Calculated properties

| formula | symmetry | system | functional | remark | result |
|---|---|---|---|---|---|
| hexagonal YCo4Al | P-6m2 | Rh_Co defect (6-fold site), 1 in 24 | r²SCAN+rVV10 | - | density of states within about 0.4 eV of the Fermi level 0.760 states/eV per atom; spin polarisation near the Fermi level -48.52 %; net spin moment of the cell 32.26 μB; largest spin moment on one atom 1.805 μB |
| CdZn2O3 | Pm | neutral Cd vacancy (site 1 of 2), 24-atom cell | BLYP+D3(BJ) | - | net spin moment of the cell 1.962 μB; largest spin moment on one atom 0.440 μB |
| monoclinic MnNiS4 | C2/m | sheet, 1 layer | HSE06 | - | net moment 0.50 μB/atom |
| tetragonal TiNi2Cu (110) surface | P4/mmm | 6.4 Å film | r²SCAN+rVV10 | - | density of states within about 0.2 eV of the Fermi level 0.469 states/eV per atom |
| cubic Fe5Rh3 | Im-3m | - | PBEsol+DMFT | - | largest lasting moment of a d shell in the paramagnet 2.596 μB; largest instantaneous moment of a d shell 2.812 μB |
| orthorhombic Au7CuIn2Sb2 | Fmmm | Zn_Au defect (6-fold site), 1 in 14 | r2SCAN | doubtful | substitution energy 0.43 eV |
| Ti6CrGa5 | Immm | (001) surface, 12.0 Å film | LDA | doubtful: it includes the strain energy of another functional's geometry | surface energy 1.88 J/m2 |
| Ti3Mo2 | R-3m | - | MACE-MPA-0 (machine-learned potential) | without LO-TO splitting | top optical phonon 224 cm-1 |